First-principles data

GGA-PBEsol run on Sn7Si5 [P3m1], at 1 GPa finished: volume = 27.5 A^3/atom
PBE+U run on orthorhombic TmGd2Ag3Ga8 [Immm, orthorhombic] finished: volume = 19.4 A^3/atom
SevenNet-l3i5 (machine-learned potential) run on CaB2PtO6 [R-3], +1% biaxial strain in the (10-10) plane finished: volume = 11.2 A^3/atom
rev-vdW-DF2 run on monoclinic ordered GeS0.5Te0.5 [Cm, monoclinic], uniaxial strain ε = -2.4% along [100] finished: calculated energy gap = 0.74 eV
GGA-PBE run on CsAu3Se2 [P-3m1] finished: compression modulus = 7 GPa
r²SCAN run on WMoSe2Te2 [P-6m2] (remark: doubtful: it includes the strain energy of another functional's geometry) finished: heat of formation = -0.43 eV atom⁻¹
GGA-PBEsol run on In2SeS, sheet (remark: doubtful) finished: ionization potential (IP) = 6.29 eV
r²SCAN run on orthorhombic TiSi2O6 [C222, orthorhombic] (remark: doubtful: it includes the strain energy of another functional's geometry) finished: heat of formation = -3.09 eV atom⁻¹
PET-OMAD-S (machine-learned potential) run on rhombohedral ordered GeSe0.5Te0.5 [R-3m, rhombohedral] finished: volume = 23.6 A^3/atom
PET-OMat-S (machine-learned potential) run on trigonal WTiSe2Te2 [P3m1, trigonal] (remark: doubtful: it includes the strain energy of another functional's geometry) finished: heat of formation = -0.53 eV atom⁻¹
SevenNet-0 (machine-learned potential) run on orthorhombic CsTiOSe [Pmm2, orthorhombic] finished: volume = 27.6 A^3/atom
HSE06@PBE run on rhombohedral ordered Sn0.25Si1.25Ge0.5C [R3, rhombohedral] finished: calculated Eg^dir = 1.399 eV
GGA-PBEsol run on wurtzite InN [P63mc], -0.75% biaxial strain in the (11-20) plane finished: lowest optical phonon frequency at Γ (imaginary shown as negative) = 82.78 cm^-1
r²SCAN run on InGa2AlO6 [R3] finished: calculated Eg^dir = 3.520 eV
GGA-PBE run on hexagonal CaMnN2 [P6_3/mmc, hexagonal], under biaxial strain of +1.5% in the (11-20) plane finished: highest spin moment of any atom = 2.868 μB, E_strain = 5.275 meV atom⁻¹, average of the two in-plane principal stresses (tension taken as positive) = 5.325 GPa
r²SCAN run on tetragonal NaSbCrO4 [P4_322, tetragonal] finished: highest spin moment of any atom = 3.680 μB